- Cs6BiSbTe6 (R3m, no. 160): B3LYP (remark: doubtful: it includes the strain energy of another functional's geometry) energy relative to the composition-weighted average of Cs3SbTe3 and Cs3BiTe3 in their R3m forms 0.246 meV atom⁻¹